DFT results

NO/porous h-BN (one molecule, free-standing monolayer, one six-atom ring removed, one H on each of the 6 pore-edge atoms)
functional: RPBE-D3(0) on r2SCAN+rVV10 geometries
remark: r2SCAN+rVV10 missed its lab check on the few such cases measured; bonds of the sheet break open; the molecule pulls one of the sheet's atoms from its place; one such state, which may not be the lowest
energy relative to the free gas (dissociated and chemisorbed): -1.26 eV

one H2 molecule on free-standing graphene with a divacancy
functional: rev-vdW-DF2 on r2SCAN+rVV10 geometries
remark: r2SCAN+rVV10 missed its lab check on the few such cases measured; bonds of the sheet break open; one such state, which may not be the lowest
energy relative to the free gas (dissociated and chemisorbed): -2.10 eV